First-principles data

CaSnO3 in R-3c, rhombohedral
functional: r²SCAN
remark: has imaginary modes
most imaginary phonon frequency: -108 cm-1
highest phonon frequency: 758 cm-1

PtSiS in Pca2_1, orthorhombic
functional: r²SCAN
rms displacement along one axis at 0 K (Pt): 0.026 Å
rms displacement along one axis at 0 K (Si): 0.043 Å
rms displacement along one axis at 0 K (S): 0.043 Å

BeSiAsP in Cc, monoclinic, holes
functional: r²SCAN + spin-orbit coupling
Seebeck coefficient at 600 K (doping 1e+18 per cm³): 604 μV/K
Seebeck coefficient at 600 K (doping 1e+19 per cm³): 408 μV/K
Seebeck coefficient at 600 K (doping 1e+20 per cm³): 225 μV/K
Seebeck coefficient at 600 K (doping 1e+21 per cm³): 85 μV/K

scheelite-type CaSeO4, temperature: 300 K
functional: r²SCAN
frequency below which heat is carried in 100 nm grains (50%): 96 cm-1
frequency below which heat is carried in 100 nm grains (90%): 210 cm-1

Zr(C2O4)(OH)2 in C2/c
functional: HSE
electronic permittivity: 2.99
refractive index: 1.73
birefringence: 0.202
reflectance below the gap: 0.071
electronic polarisability: 10.6 Å³ per formula unit

Ag3SbS4 in Pmn2_1, orthorhombic
functional: r²SCAN
rms displacement at 298 K (S, a): 0.154 Å
rms displacement at 298 K (S, b): 0.156 Å
rms displacement at 298 K (S, c): 0.149 Å

SmRhSn in P-62m, hexagonal
functional: r²SCAN
phonon energy below which half of the resistivity at 77 K lies: 10 meV

In2TeO6 in Pnnm, orthorhombic, temperature: 300 K
functional: r²SCAN
median free path (heat carriers): 87 nm
median speed (heat carriers): 2.7 km/s
median lifetime (heat carriers): 27 ps

Rb2LiAsO4 in Cmc2_1, orthorhombic, electrons
functional: r²SCAN + spin-orbit coupling
highest power factor over relaxation time (300 K): 2.8 ×10¹⁰ W/(m K² s)
highest power factor over relaxation time (600 K): 7.8 ×10¹⁰ W/(m K² s)
highest power factor over relaxation time (900 K): 14 ×10¹⁰ W/(m K² s)

MgBr2 in P-3m1, trigonal
functional: r²SCAN+rVV10
mean on site force constant (Mg): 78 N/m
mean on site force constant (Br): 69 N/m

Ag2MgGeS4 in Pmn21
functional: r²SCAN
elastic constant (C44): 13.8 GPa
elastic constant (C55): 15.0 GPa
elastic constant (C66): 13.3 GPa

AlSiP3 in Pnma, orthorhombic, temperature: 600 K
functional: r²SCAN
lattice thermal conductivity within one 100 nm grain (a): 4.1 W/(m K)
lattice thermal conductivity within one 100 nm grain (b): 4.0 W/(m K)
lattice thermal conductivity within one 100 nm grain (c): 3.3 W/(m K)

RbInTe2 in I4/mcm, tetragonal
functional: r²SCAN+rVV10 and r²SCAN
electron Frohlich coupling: 0.759
electron polaron binding: 14 meV
electron polaron mass: 0.35 m_e
hole Frohlich coupling: 1.24
hole polaron binding: 23 meV
hole polaron mass: 0.94 m_e

MgP2O6 in C2/c, monoclinic, temperature: 600 K
functional: r²SCAN
frequency below which heat is carried (50%): 75 cm-1
frequency below which heat is carried (90%): 512 cm-1

As4Se3 in R-3m, electrons
functional: r²SCAN + spin-orbit coupling
remark: The undoped crystal's own electrons and holes change the coefficient by 10 μV/K or more up to 10¹⁹ per cm³ at 300 K, up to 10²⁰ at 600 K and up to 10²⁰ at 900 K, and the second set's often at heavier doping and lower temperature too. Those values hang on the gap, and on giving electrons and holes the same relaxation time. r2SCAN usually makes a gap too narrow. HSE06 gives these bands a gap of 0.14 eV
Seebeck coefficient at 600 K (doping 1e+18 per cm³): -28 μV/K
Seebeck coefficient at 600 K (doping 1e+19 per cm³): -62 μV/K
Seebeck coefficient at 600 K (doping 1e+20 per cm³): -186 μV/K
Seebeck coefficient at 600 K (doping 1e+21 per cm³): -76 μV/K

NaScP2S6 in Fdd2
functional: r²SCAN
strongest infrared line: 292 cm-1
strongest infrared line's intensity: 526 km/mol
total infrared intensity: 3493 km/mol
highest polar longitudinal frequency: 613 cm-1